DFT results

Sr3ZnGa3Si2 (P-62m) was studied in PBEsol+D3(BJ), where its electronic DOS in a window of about ±0.2 eV centered on the Fermi energy equals 0.375 states/eV per atom.

Within DFT-HSE06, PtNiB2 (Pmn21) (with the lattice vectors of CoNiB2) is found to have a calculated bandgap of 0.00 eV.